1. gaseous W(CO)4(N2), name: tetracarbonyl(dinitrogen)tungsten: ωB97X-D3(BJ) Hirshfeld charge on W 0.17 e, minimum Hirshfeld fragment charge of one carbonyl ligand -0.12 e, highest sum of the C and O Hirshfeld charges within one carbonyl ligand -0.03 e, Hirshfeld charge on the dinitrogen ligand 0.08 e
2. gaseous WF⁺, quintet, cation of: tungsten monofluoride: ωB97X-D3(BJ) Hirshfeld charge on W 1.09 e, Hirshfeld charge on F -0.09 e, integrated spin density on the W atom (Hirshfeld partitioning) 3.92, integrated spin density on the F atom (Hirshfeld partitioning) 0.08
3. gaseous WPhCl5, name: pentachloro(phenyl)tungsten: ωB97X-D3(BJ) Hirshfeld charge on W 0.58 e, Hirshfeld charge on the phenyl ligand -0.08 e, lowest Hirshfeld partial charge on any Cl atom -0.13 e, max. Hirshfeld charge on one Cl atom -0.08 e
4. gaseous WCl5(NEtMe)⁻, doublet, anion of: pentachloro(ethylmethylamido)tungsten: ωB97X-D3(BJ) Hirshfeld charge on W 0.47 e, lowest Hirshfeld partial charge on any Cl atom -0.35 e, max. Hirshfeld charge on one Cl atom -0.24 e, NMeEt ligand charge (Hirshfeld) -0.17 e, integrated spin density on the W atom (Hirshfeld partitioning) 0.82, lowest Hirshfeld spin population (N_α − N_β) on one Cl atom 0.03
5. gaseous WOF4⁺, doublet, cation of: tetrafluorooxotungsten: ωB97X-D3(BJ) Hirshfeld charge on W 1.24 e, Hirshfeld charge on O -0.01 e, lowest Hirshfeld partial charge on any F atom -0.06 e, max. Hirshfeld charge on one F atom -0.05 e, integrated spin density on the W atom (Hirshfeld partitioning) -0.02, integrated spin density on the O atom (Hirshfeld partitioning) 0.90
6. gaseous WBr2⁺, quartet, cation of: tungsten dibromide: ωB97X-D3(BJ) Hirshfeld charge on W 0.71 e, q_Hirshfeld per Br atom 0.15 e, integrated spin density on the W atom (Hirshfeld partitioning) 2.97, per-atom Br Hirshfeld spin population 0.01
7. gaseous WF6(PMe3)⁺, doublet, in loosely held pieces, cation of: hexafluoro(trimethylphosphine)tungsten: ωB97X-D3(BJ) Hirshfeld charge on W 0.96 e, lowest Hirshfeld partial charge on any F atom -0.24 e, max. Hirshfeld charge on one F atom -0.06 e, integrated spin density on the W atom (Hirshfeld partitioning) 0.78, lowest Hirshfeld spin population (N_α − N_β) on one F atom 0.00, maximum Hirshfeld atomic spin population for F 0.08
8. gaseous WO2H⁻, singlet, anion of: hydridodioxotungsten: ωB97X-D3(BJ) (remark: a ground state's spin is unsure) Hirshfeld charge on W 0.17 e, q_Hirshfeld per O atom -0.49 e, Hirshfeld charge on H -0.19 e
9. gaseous W(C2H4)(CO)4⁺, doublet, cation of: tetracarbonyl(ethylene)tungsten: ωB97X-D3(BJ) Hirshfeld charge on W 0.34 e, net charge on the bound ethylene molecule from Hirshfeld population analysis 0.19 e, minimum Hirshfeld fragment charge of one carbonyl ligand 0.10 e, highest sum of the C and O Hirshfeld charges within one carbonyl ligand 0.15 e, integrated spin density on the W atom (Hirshfeld partitioning) 0.60, Hirshfeld spin population on the ethylene ligand 0.02
10. gaseous WF, name: tungsten monofluoride: ωB97X-D3(BJ) Hirshfeld charge on W 0.27 e, Hirshfeld charge on F -0.27 e, integrated spin density on the W atom (Hirshfeld partitioning) 4.88, integrated spin density on the F atom (Hirshfeld partitioning) 0.12
11. gaseous WO(NH2)2, name: diamidooxotungsten: ωB97X-D3(BJ) Hirshfeld charge on W 0.43 e, Hirshfeld charge on O -0.34 e, Hirshfeld charge per amido ligand -0.04 e
12. gaseous WPhF5⁻, doublet, anion of: pentafluoro(phenyl)tungsten: ωB97X-D3(BJ) Hirshfeld charge on W 0.69 e, Hirshfeld charge on the phenyl ligand -0.39 e, lowest Hirshfeld partial charge on any F atom -0.33 e, max. Hirshfeld charge on one F atom -0.21 e, integrated spin density on the W atom (Hirshfeld partitioning) 0.79, Hirshfeld spin population on the phenyl ligand 0.04
13. gaseous WI, name: tungsten monoiodide: ωB97X-D3(BJ) Hirshfeld charge on W 0.18 e, Hirshfeld charge on I -0.18 e, integrated spin density on the W atom (Hirshfeld partitioning) 4.82, integrated spin density on the I atom (Hirshfeld partitioning) 0.18
14. gaseous WCl5(OMe2), name: pentachloro(dimethyl ether)tungsten: ωB97X-D3(BJ) Hirshfeld charge on W 0.49 e, lowest Hirshfeld partial charge on any Cl atom -0.18 e, max. Hirshfeld charge on one Cl atom -0.10 e, Hirshfeld charge on the dimethyl ether ligand 0.23 e, integrated spin density on the W atom (Hirshfeld partitioning) 0.75, lowest Hirshfeld spin population (N_α − N_β) on one Cl atom 0.00
15. gaseous W(NtBu)2(NMe2), name: bis(tert-butylimido)(dimethylamido)tungsten: ωB97X-D3(BJ) Hirshfeld charge on W 0.52 e, Hirshfeld charge on each tert-butylimido ligand -0.24 e, Hirshfeld charge on the NMe2 ligand -0.04 e, integrated spin density on the W atom (Hirshfeld partitioning) 0.99, Hirshfeld spin population on each tert-butylimido ligand 0.00, Hirshfeld ρ_spin(NMe₂) 0.01
16. gaseous WClBr3⁺, doublet, cation of: tribromochlorotungsten: ωB97X-D3(BJ) Hirshfeld charge on W 0.53 e, Hirshfeld charge on Cl 0.07 e, q_Hirshfeld per Br atom 0.14 e, integrated spin density on the W atom (Hirshfeld partitioning) 0.72, integrated spin density on the Cl atom (Hirshfeld partitioning) 0.06, per-atom Br Hirshfeld spin population 0.06
17. gaseous W(PF3), name: (trifluorophosphine)tungsten: ωB97X-D3(BJ) (remark: a ground state's spin is unsure) Hirshfeld charge on W 0.12 e, Hirshfeld charge on the PF3 ligand -0.12 e, integrated spin density on the W atom (Hirshfeld partitioning) 3.85, Hirshfeld spin population on the trifluorophosphine ligand 0.15
18. gaseous WOCl4(NCMe)⁻, doublet, in loosely held pieces, anion of: (acetonitrile)tetrachlorooxotungsten: ωB97X-D3(BJ) Hirshfeld charge on W 0.50 e, Hirshfeld charge on O -0.30 e, q_Hirshfeld per Cl atom -0.27 e, integrated spin density on the W atom (Hirshfeld partitioning) 0.81, integrated spin density on the O atom (Hirshfeld partitioning) -0.03, per-atom Cl Hirshfeld spin population 0.05
19. gaseous WBr6, name: tungsten hexabromide: ωB97X-D3(BJ) Hirshfeld charge on W 0.45 e, q_Hirshfeld per Br atom -0.07 e
20. gaseous WCp2H2⁻, doublet, anion of: bis(cyclopentadienyl)dihydridotungsten: ωB97X-D3(BJ) (remark: the ion is at best metastable) Hirshfeld charge on W 0.15 e, least positive Hirshfeld charge on one cyclopentadienyl ligand -0.51 e, most positive Hirshfeld charge on one cyclopentadienyl ligand -0.34 e, q_Hirshfeld of each terminal H on the central W -0.15 e, integrated spin density on the W atom (Hirshfeld partitioning) 0.57, lowest Hirshfeld spin population on one cyclopentadienyl ligand 0.09
21. gaseous W(O)H⁺, triplet, cation of: hydridooxotungsten: ωB97X-D3(BJ) Hirshfeld charge on W 1.13 e, Hirshfeld charge on O -0.13 e, Hirshfeld charge on H 0.00 e, integrated spin density on the W atom (Hirshfeld partitioning) 2.06, integrated spin density on the O atom (Hirshfeld partitioning) -0.07, integrated spin density on the H atom (Hirshfeld partitioning) 0.01
22. gaseous WF5(NH2), name: amidopentafluorotungsten: ωB97X-D3(BJ) Hirshfeld charge on W 0.92 e, lowest Hirshfeld partial charge on any F atom -0.21 e, max. Hirshfeld charge on one F atom -0.16 e, Hirshfeld partial charge on the amido ligand 0.01 e
23. gaseous WCpH, name: (cyclopentadienyl)hydridotungsten: ωB97X-D3(BJ) Hirshfeld charge on W 0.31 e, Hirshfeld fragment charge of Cp -0.13 e, Hirshfeld charge of the lone H atom attached to the central W atom -0.18 e, integrated spin density on the W atom (Hirshfeld partitioning) 1.74, Cp spin population (Hirshfeld) 0.25, Hirshfeld spin population on the terminal H atom bonded to the central W 0.01
24. gaseous W(C6H6)(CO)2⁺, doublet, cation of: (benzene)dicarbonyltungsten: ωB97X-D3(BJ) Hirshfeld charge on W 0.34 e, Hirshfeld charge on the benzene ligand 0.47 e, charge per CO ligand (Hirshfeld) 0.09 e, integrated spin density on the W atom (Hirshfeld partitioning) 0.77, Hirshfeld spin population on the benzene ligand 0.19, spin population per CO ligand (Hirshfeld) 0.02